Calculated properties

r2SCAN + SOC predicts that Bi2Se6Tl3Y in C2/m has a hole-band spin splitting of 0.00 meV, a linear-in-k valence-band spin-splitting parameter of 0.00 eV Å, a spin splitting of the conduction band of 0.00 meV and a k-linear conduction-band spin-splitting coefficient of 0.00 eV Å.
r²SCAN predicts that Ir5Ta3 in Cmmm has a mean Bader charge on tantalum atoms of 1.53 e and a mean Bader charge on iridium atoms of -0.92 e.
r²SCAN gives Ir6LaSi4 in P-6m2 a C11 of 416 GPa, a C12 of 159 GPa, a C13 of 180 GPa, a C33 of 386 GPa and a C44 of 109 GPa.
HSE predicts that C6H18Cl2N18O4Zn in P3 has a calculated band gap of 5.86 eV.
HSE gives Al3B4O12Sr in R32 a calculated direct gap Eg^dir of 0.31 eV.
r²SCAN gives Er7Ni2Te2 in Imm2 a real part of the dielectric constant at a wavelength of 633 nm of 0.71 and an imaginary permittivity ε″ at 633 nm of 13.
r²SCAN predicts that Ag2Ga3Zn in Pmm2 has a mean Ag Bader volume of 18.4 Å³, a mean Zn Bader volume of 14.3 Å³ and a mean Ga Bader volume of 17.7 Å³.
r²SCAN predicts that P3Pt4Sr2 in I-4m2 has a V/N of 18.9 Å3/atom.
r²SCAN gives RbZn4P3 in P4/mmm a density-of-states mass of conduction electrons of 0.63 mₑ, an effective density of states in the conduction band at 300 K of 1.2e+19 cm^-3, an energy of the next conduction band above the lowest one of 1.17 eV, a valence-band hole effective mass of 0.66 mₑ, a density of states effective mass of holes of 2.5 mₑ and a hole effective density of states (Nv) at 300 K of 1e+20 cm^-3.
r²SCAN predicts that LiSr2TaN3F in Pbca has a V/N of 15.0 Å3/atom.
r²SCAN predicts that ordered W1.5Mo1.5Al in R32 has a V/N of 15.2 Å3/atom.
r²SCAN predicts that Ba2SrIn2 in P-3m1 has a dip position in the reflection spectrum of 600 nm and a R at the reflectance dip of 53 %.
r²SCAN predicts that CoHf2Rh in P4/mmm has a density of states at the Fermi level of 0.60 per eV per atom.
r2SCAN+rVV10 predicts that KLiNbBr6 in C2/c has a mean K Bader volume of 21.9 Å³, a mean Li Bader volume of 3.8 Å³, a mean Nb Bader volume of 13.4 Å³ and a mean Br Bader volume of 39.6 Å³.
r²SCAN predicts that Cs4O17Pa3Si4 in C2/m has a calculated band gap of 0.00 eV.
r²SCAN gives Ag2AlAu in P4/nmm a V/N of 16.7 Å3/atom.
r²SCAN predicts that cubic perovskite O3SrTa in Pm-3m has a plasma frequency of 5.04 eV, an RMS Fermi velocity of 7.54 ×10⁵ m/s and a resistivity–mean free path product (ρλ) of 14.6 ×10⁻¹⁶ Ω m².
r²SCAN gives CaHf7O15 in P-1 an energy separation ΔE to the next valence band of 0.00 eV.
r²SCAN gives In2LaSr in P4/mmm a 400–700 nm absorption cross section per volume of a sphere in water in the small-particle limit of 21 μm²/μm³ and a 700–1350 nm absorption cross section per volume of a sphere in water in the small-particle limit of 5.6 μm²/μm³.
r²SCAN gives Mn2CoNi in P4/mmm an imaginary dielectric function ε2 (interband only) at 0.5 eV of 27, an imaginary dielectric function ε2 (interband only) at 0.75 eV of 34, an imaginary dielectric function ε2 (interband only) at 1 eV of 31, an imaginary dielectric function ε2 (interband only) at 1.25 eV of 25, an imaginary dielectric function ε2 (interband only) at 1.5 eV of 24 and an imaginary dielectric function ε2 (interband only) at 2 eV of 17.
r²SCAN predicts that FeZn5Zr6 in Immm has a C44 of 57.9 GPa, a C55 of 26.0 GPa and a C66 of 61.3 GPa.
r²SCAN predicts that tetracalcium trialuminate in I-43m has a bulk modulus B0 of 101 GPa.
r²SCAN gives Ga2Ir2Na in P4/mbm a real part of the dielectric constant at a wavelength of 633 nm of -3.3 and an imaginary permittivity ε″ at 633 nm of 14.
r²SCAN predicts that Rh4Sc in I4/m has a R(450 nm) of 72 %, a R(550 nm) of 69 %, a R(633 nm) of 71 % and a R(650 nm) of 71 %.